DFT results

r2SCAN+rVV10//rev-vdW-DF2 gives MoH(CO)* dissociation into MoH* and CO* on Mo(110) (remark: the same calculation in rev-vdW-DF2 missed its lab check) a reaction barrier measured from the adsorbed reactant of 0.68 eV.

rev-vdW-DF2 predicts that the elementary step *AlH(Me-amd) → *AlH + *Me-amd on Ru(0001) (Me-amd: N,N'-dimethylacetamidinate) (remark: this method missed its lab check) has a reaction barrier measured from the adsorbed reactant of 0.60 eV.